cyclo[CH2CH2CH2CH2CH2CH2]* → cyclo[CH2CH2CH2CH2CH2CH]* + H* on the Mo/Si-terminated tetragonal MoSi2(110) surface was studied in r²SCAN+rVV10//rev-vdW-DF2 (remark: not checked against measurements), where its reaction energy with each species adsorbed separately equals 0.52 eV.
Within RPBE//rev-vdW-DF2, the reaction Rh(CH2CHCH2)3* + H* → Rh(CH2CHCH2)2* + CH3CHCH2* on Rh(100) (remark: this method puts whole depositions too far uphill; a bond is so stretched that an adsorbate may be little more than its pieces) is found to have a reaction energy with each species adsorbed separately of -0.59 eV.
the reaction Ir(acac)3* + O* → Ir(CH3C(O)CHC(CH2)O)(acac)2* + OH* on Ir(100) (acac: acetylacetonate) was studied in optB88-vdW//rev-vdW-DF2 (remark: this method puts whole depositions too far uphill), where its reaction energy with each species adsorbed separately equals -1.54 eV.
Within RPBE//rev-vdW-DF2, scission of surface-bound CH3CH(CH3)NC(C)NCH(CH3)CH3 into surface-bound CH3CH(CH3)NCC and CH3CH(CH3)N on the Co/Si termination of CoSi2(110) (remark: not checked against measurements) is found to have a reaction energy with each species adsorbed separately of -0.18 eV.
Within r²SCAN+rVV10, the reaction O-W(NtBu)2(NMe2)* + OH → O-W(NtBu)2(OH)* + NMe2 (ligand's substitution by a radical; following O-H* + W(NtBu)2(NMe2)2 → O-W(NtBu)2(NMe2)* + HNMe2; the grafted W is bonded to one O of the surface) on α-cristobalite SiO2(101) with 4.9 single silanols per nm² (1.63 nm² cell) (remark: not checked against measurements) is found to have a reaction energy from separated reactants to separated products of -1.07 eV, an energy change from the separated reactants to the separated products, at the energetically preferred site found of -1.17 eV, an E_rxn with the gaseous product still adsorbed, relative to the separated reactants of -1.75 eV and a ΔE_des of the gaseous product of 0.68 eV.
CHNH* → HCN* + H* on Pt(111) was studied in r²SCAN+rVV10//rev-vdW-DF2 (remark: not checked against measurements), where its reaction energy with each species adsorbed separately equals 0.48 eV.
Within r²SCAN+rVV10//rev-vdW-DF2, the reaction AlHCl2* → AlCl2* + H* on Al-terminated NiAl(100) (remark: this method puts whole depositions too far uphill) is found to have a reaction energy with each species adsorbed separately of 0.03 eV.
The reaction GeH3* → GeH2* + H* (decomposition of an adsorbed fragment; the group's H moves to a surface Ge atom that is two bonds from its site, and its Ge atom bonds to a surface Ge atom that is two bonds from its site) at the two atoms of one dimer (Ge-GeH3 and Ge-H) on otherwise clean Ge (001)-2×1 surface with −3.0% in-plane lattice strain (slab model with a 2.41 nm² lateral cell) was studied in r²SCAN+rVV10 (remark: not checked against measurements; a state with two lone dangling bonds may have a lower, spin-polarized form), where its reaction energy ΔE equals -0.12 eV.
the reaction Ni(tmeda)Cl* + Al(CH3)2Cl2* → Ni(tmeda)(CH3)Cl* + Al(CH3)Cl2* on Al-terminated Ni2Al3(10-11) (tmeda: tetramethylethylenediamine) was studied in RPBE//rev-vdW-DF2 (remark: this method puts whole depositions too far uphill; a bond is so stretched that an adsorbate may be little more than its pieces), where its reaction energy with each species adsorbed separately equals 0.33 eV.
Within rev-vdW-DF2//r²SCAN+rVV10, the etch step (*Ge)(*Si)(*SiH)GeH + F2(g) → (*Si)(*SiH)GeHF + *GeF (F2 breaking the Ge-Ge back bond) on Si0.5Ge0.5(100)-(2×1), with one H on each dimer atom (at the Ge that starts bonded to H at 1.54, Si at 2.40, Si at 2.46 and Ge at 2.44 Å, whose 2.44 Å bond breaks, 1.22 nm² cell) (remark: not checked against measurements; one random arrangement of the alloy) is found to have a reaction energy from separated reactants to product of -5.28 eV.
Within RPBE//rev-vdW-DF2, the reaction AlI2* + CuI* → AlI3* + Cu* on Al/Cu-terminated θ-CuAl2(101) (remark: this method puts whole depositions too far uphill) is found to have a reaction energy with each species adsorbed separately of 0.03 eV.
Within RPBE//rev-vdW-DF2, HCOOH* → HCO* + OH* on CH2CHCHCH2-precovered Mo(110) (1.8 CH2CHCHCH2/nm²) (slab area 1.12 × 10⁻¹⁴ cm² per cell) (remark: not checked against measurements; the layer has a lower arrangement that the search missed) is found to have a reaction energy with each species adsorbed separately of -1.36 eV.